Sc2GeTe (R3m)
functional: HSE06
calculated VBM–CBM gap: 0.00 eV

Sc2FeAu intermetallic (P4/mmm), neutral Fe monovacancy, 32-atom supercell, elemental reference states
functional: r²SCAN
formation enthalpy: 0.28 eV

barium ruthenium oxide (Ba2Ru7O18) (P-1), Ge-for-O substitution (site 3 of 9), 1/18 substitution
functional: PBEsol
ΔE_sub: 2.44 eV

VAu intermetallic (P2_1/m)
functional: r²SCAN
lowest Γ-point phonon frequency excluding acoustic modes (imaginary reported as negative): 31.95 cm⁻¹

CsRbAg2HfSe4 (P2), neutral Hf monovacancy, 36-atom simulation cell
functional: LDA
remark: doubtful: the moment doesn't fit the electron count, so bands are partly filled on this k-mesh
total magnetization of the cell: 1.5 μ_B
maximum site-projected spin moment: 0.212 μ_B

Zr2Fe8Si3Ge (Amm2)
functional: rMS-RPBEl
remark: doubtful: it includes the strain energy of another functional's geometry
formation energy: -0.40 eV atom⁻¹

Hf2CuGa (Fm-3m)
functional: HSE06
incompressibility: 131 GPa

C2N2H5Cl (Cmc2_1), 2D form, 3-layer-thick film
functional: GW (G0W0@r²SCAN)
remark: doubtful: the result may have an error that comes from the set-up or the analysis
calculated smallest valence-to-conduction band gap at the same k-point: 8.245 eV